Simulation summary

* 3-layer H-MoTe2 slab in the AbA/CaC/AbA configuration, sites labeled bottom to top, uppercase for anions and lowercase for cations: rev-vdW-DF2 with spin-orbit coupling (remark: not checked against measurements) average electrostatic potential at the atoms of layer 2 relative to those of layer 1 (layers numbered from the bottom) 62.2 mV, average electrostatic potential at the atoms of layer 3 relative to those of layer 2 (layers numbered from the bottom) -62.2 mV
* 3-layer stack of WSi2N4 in AbBcBbA BcCaCcB AbBcBbA stacking, sites labeled bottom to top, uppercase for anions and lowercase for cations: DFT (LDA) (remark: not checked against measurements) average electrostatic potential at the atoms of layer 2 relative to those of layer 1 (layers numbered from the bottom) 136.8 mV, average electrostatic potential at the atoms of layer 3 relative to those of layer 2 (layers numbered from the bottom) -136.8 mV
* 4-monolayer-thick WS2 film stacked AbA/BcB/CbC/BcB from bottom to top, sites labeled bottom to top, uppercase for anions and lowercase for cations: rev-vdW-DF2 (remark: not checked against measurements) average electrostatic potential at the atoms of layer 2 relative to those of layer 1 (layers numbered from the bottom) -52.3 mV, average electrostatic potential at the atoms of layer 3 relative to those of layer 2 (layers numbered from the bottom) -0.8 mV, average electrostatic potential at the atoms of layer 4 relative to those of layer 3 (layers numbered from the bottom) -8.1 mV
* a 5-layer stack of BN in Ab Bc Ca Ac Cb stacking, sites lettered from the bottom, anions in capitals: rev-vdW-DF2 with spin-orbit coupling (remark: not checked against measurements) average electrostatic potential at the atoms of layer 2 relative to those of layer 1 (layers numbered from the bottom) 163.0 mV, average electrostatic potential at the atoms of layer 3 relative to those of layer 2 (layers numbered from the bottom) 141.0 mV, average electrostatic potential at the atoms of layer 4 relative to those of layer 3 (layers numbered from the bottom) 5.1 mV, average electrostatic potential at the atoms of layer 5 relative to those of layer 4 (layers numbered from the bottom) 105.0 mV
* a 5-layer stack of WSe2 in AbA BcB CaC AbA BaB stacking, sites lettered from the bottom, anions in capitals: optB86b-vdW (remark: not checked against measurements) average electrostatic potential at the atoms of layer 2 relative to those of layer 1 (layers numbered from the bottom) -41.1 mV, average electrostatic potential at the atoms of layer 3 relative to those of layer 2 (layers numbered from the bottom) -50.8 mV, average electrostatic potential at the atoms of layer 4 relative to those of layer 3 (layers numbered from the bottom) -50.2 mV, average electrostatic potential at the atoms of layer 5 relative to those of layer 4 (layers numbered from the bottom) -9.8 mV
* 3-layer stack of GaSe in AbbA CaaC AccA stacking, sites labeled bottom to top, uppercase for anions and lowercase for cations: r2SCAN+rVV10 (remark: not checked against measurements) average electrostatic potential at the atoms of layer 2 relative to those of layer 1 (layers numbered from the bottom) 25.8 mV, interlayer charge transfer (electrons moving from layer 1 up to layer 2) -0.71 ×10¹² cm⁻², average electrostatic potential at the atoms of layer 3 relative to those of layer 2 (layers numbered from the bottom) -8.1 mV, interlayer charge transfer (electrons moving from layer 2 up to layer 3) 0.08 ×10¹² cm⁻²
* 4L-MoS2 in the AbA/BaB/AbA/BaB stacking configuration, sites labeled bottom to top, uppercase for anions and lowercase for cations: rev-vdW-DF2 (remark: not checked against measurements) average electrostatic potential at the atoms of layer 2 relative to those of layer 1 (layers numbered from the bottom) 8.7 mV, average electrostatic potential at the atoms of layer 3 relative to those of layer 2 (layers numbered from the bottom) 0.0 mV, average electrostatic potential at the atoms of layer 4 relative to those of layer 3 (layers numbered from the bottom) -8.7 mV
* 4-layer stack of InSe in AbbA CaaC AbbA BaaB stacking, sites labeled bottom to top, uppercase for anions and lowercase for cations: rev-vdW-DF2 (remark: not checked against measurements) average electrostatic potential at the atoms of layer 2 relative to those of layer 1 (layers numbered from the bottom) 31.5 mV, average electrostatic potential at the atoms of layer 3 relative to those of layer 2 (layers numbered from the bottom) -13.1 mV, average electrostatic potential at the atoms of layer 4 relative to those of layer 3 (layers numbered from the bottom) -20.8 mV